Crystal & Space group & Case & Functional & Remark & Result \\
\hline
zinc-blende gallium(III) arsenide & F-43m & boron substituting for gallium adjacent to the hydrogen interstitial (B$_{\mathrm{Ga}}$–H$_{\mathrm{i}}$), charge -1, C3v symmetry, local vibrational mode: the 2nd highest of 4, a bend or wag of H across its bond to B, 2-fold degenerate & RPBE at r2SCAN's lattice & - & harmonic wavenumber (64-site cell, one k-point) 973 cm-1 \\
α-cristobalite SiO$_{2}$(101) slab bearing 4.9 single silanols (≡Si-OH) per square nanometer of surface & - & band of the antisymmetric Hf-O stretch of O bonded to C and Hf (one mode per cell) at the reacting site after the step O-Hf(OMe)3* → O-HfH(OMe)2* + H2C=O (earlier: Hf(OMe)4 monomer binds at O-H and loses OMe as MeOH), simulation cell of 1.6 nm² & r2SCAN+rVV10 & such values missed their lab check in r2SCAN+rVV10; the product may have lower forms; less sure, as it couples to atoms that were held & harmonic wavenumber 470 cm-1; harmonic wavenumber with D in place of H 463 cm-1 \\